crystal  space group  case  functional  result
Ti3Nb2Al3  P63/mcm  +1.5% biaxial strain in the (10-10) plane, other dimensions held  PET-MAD-S 1.6 (machine-learned potential)  energy relative to the unstrained structure 6.074 meV atom⁻¹; mean in-plane stress σ_∥ (positive = tensile) 3.698 GPa
zinc-blende InP  F-43m  +0.5% biaxial strain in the (001) plane  PBE+D3  energy relative to the unstrained structure 0.334 meV atom⁻¹; mean in-plane stress σ_∥ (positive = tensile) 0.404 GPa
Ru₃YSi₂  P6/mmm  -1.5% biaxial strain in the (11-20) plane, other dimensions held  MACE-MPA-0 (machine-learned potential)  energy relative to the unstrained structure 10.02 meV atom⁻¹; mean in-plane stress σ_∥ (positive = tensile) -6.805 GPa
Sn₃SiO₈  R-3  +3% biaxial strain in the (10-10) plane  rigid-ion Morse (force field)  energy relative to the unstrained structure 22.69 meV atom⁻¹; mean in-plane stress σ_∥ (positive = tensile) 11.01 GPa
In₄PAsSb₂  P3m1  -0.75% biaxial strain in the (0001) plane  DFT (r2SCAN)  energy relative to the unstrained structure 1.207 meV atom⁻¹; mean in-plane stress σ_∥ (positive = tensile) -0.828 GPa
SnPb₆Se₇  I4/mmm  +2% uniaxial strain along [001], other dimensions held  DFT (PBE)  energy relative to the unstrained structure 3.929 meV atom⁻¹; uniaxial stress (tension positive) 2.024 GPa
CuMg₂  P6₂22  +2% uniaxial strain along [1-100], other dimensions held  PET-MAD-S 1.6 (machine-learned potential)  energy relative to the unstrained structure 0.648 meV atom⁻¹; uniaxial stress (tension positive) 1.851 GPa
CuAu-ordered InGaSb2  P-4m2  +2.4% uniaxial strain along [100]  MACE-MPA-0 (machine-learned potential)  energy relative to the unstrained structure 3.179 meV atom⁻¹; uniaxial stress (tension positive) 1.280 GPa
InSbSe₂Te  R3m  -1% biaxial strain in the (0001) plane  PBE+D3(BJ)  energy relative to the unstrained structure 1.431 meV atom⁻¹; mean in-plane stress σ_∥ (positive = tensile) -0.844 GPa
In2Ga2S3Se  P3m1  +1% biaxial strain in the (0001) plane  PBE+D3(BJ)  energy relative to the unstrained structure 1.379 meV atom⁻¹; mean in-plane stress σ_∥ (positive = tensile) 0.975 GPa
Si₇Ge  P-43m  +2.4% biaxial strain in the (001) plane, other dimensions held  DFT (PBEsol)  energy relative to the unstrained structure 14.69 meV atom⁻¹; mean in-plane stress σ_∥ (positive = tensile) 4.598 GPa
NbTaLi₂O₆  C2  -0.5% biaxial strain in the (100) plane  SevenNet-l3i5 (machine-learned potential)  energy relative to the unstrained structure 0.237 meV atom⁻¹; mean in-plane stress σ_∥ (positive = tensile) -0.603 GPa
Al₃GaInP₅  Imm2  -2.4% biaxial strain in the (010) plane  GFN1-xTB (tight binding)  energy relative to the unstrained structure 11.19 meV atom⁻¹; mean in-plane stress σ_∥ (positive = tensile) -3.367 GPa
Ta₂Cd₂O₇  Fd-3m  +4.5% biaxial strain in the (110) plane  DFT (PBEsol)  energy relative to the unstrained structure 46.11 meV atom⁻¹; mean in-plane stress σ_∥ (positive = tensile) 12.49 GPa
SrSbP  P4/nmm  +2.4% biaxial strain in the (001) plane  DFT (r2SCAN)  energy relative to the unstrained structure 11.78 meV atom⁻¹; mean in-plane stress σ_∥ (positive = tensile) 2.584 GPa
NaKI₂  R-3m  +1.5% biaxial strain in the (0001) plane  RPBE  energy relative to the unstrained structure 1.023 meV atom⁻¹; mean in-plane stress σ_∥ (positive = tensile) 0.260 GPa